## Lu8Te (space group P-62m), La substituting for Lu (13-fold site), 1 in 24
DFT-PBE results
density of electronic states g(E) within roughly 0.4 eV on either side of the Fermi level: 1.081 states/eV per atom